DFT results

At the r2SCAN+rVV10 level, HfMoS2Te2 (P-6m2) shows a formation energy of -0.70 eV/atom. According to MACE-MPA-0 (machine-learned potential), tetragonal Nb-Mo-Ni compound Nb₃Mo₃Ni₂ (P4mm, #99) has a formation energy of 0.03 eV/atom. At the HSE06 level, monoclinic PbHf₂ZrO₇ (lead hafnium zirconium oxide) (P2₁/m, #11) shows a formation energy of -3.21 eV/atom. According to r2SCAN, double perovskite barium erbium niobate has a formation energy of -3.35 eV/atom. According to HSE06, PtCo3Ni (R3m) (remark: doubtful: the cell isn't fully relaxed) has a formation energy of -0.18 eV/atom. At the LDA level, trigonal SnPt₂S₂Se₄ (P3m1, #156) (remark: doubtful: it includes the strain energy of another functional's geometry) shows a formation energy of -0.41 eV/atom. According to PBEsol, tetragonal RaAgSCl (P4/nmm, #129) has a formation energy of -1.41 eV/atom. According to PBEsol, monoclinic In₂GaAlO₆ (indium gallium aluminum oxide) (Cm, #8) has a formation energy of -1.97 eV/atom.